Simulation summary

Compound, Space group, System, Functional, Remark, Result
LaAgOSe, P4/nmm, [001] axis strained uniaxially by -1%, HSE06, -, volume per atom 20 Å³ per atom
PbZnS2, Pmn21, -, LDA, -, calculated band gap Eg 0.9 eV
MoTiSiGe3, C2, -1.5% biaxial strain in the (010) plane, r2SCAN, -, lowest optical phonon frequency at Γ (imaginary shown as negative) 124.7 cm-1
GdAuZn2Ga, I-4m2, -, HSE06, -, magnetic moment 1.5 μB/atom
Cd5S4Se, I-4, -, PBEsol, doubtful, static relative permittivity 10
BiTeF, P3m1, -, r2SCAN+D3(BJ), doubtful, me* 0.24 m_0
SbNS, P21/c, -, HLE17, -, hole effective mass (harmonic mean over directions) 0.927 m_0
PtSnTe3S, P3m1, -, r2SCAN+D3(BJ), -, a-axis lattice constant 4.003 Å; lattice parameter c 11.35 Å; calculated density 7.687 g/cm3; average nearest-neighbor distance 2.728 Å; distance from sulfur to the closest atom in its first coordination shell 2.703 Å; largest S–ligand distance in the first coordination shell 2.703 Å
InSnTe3, P-31m, -, r2SCAN+D3(BJ), -, lowest optical phonon frequency at Γ (imaginary shown as negative) 36.11 cm-1
ZrNbMo4, P-3m1, -, HSEsol, -, volume per atom 16 Å³ per atom
ErAuCu4, F-43m, -, HSE06, -, magnetic moment 0.6 μB/atom
HfSn2Se6, P-3m1, -, vdW-DF3-opt2, -, volume per atom 26 Å³ per atom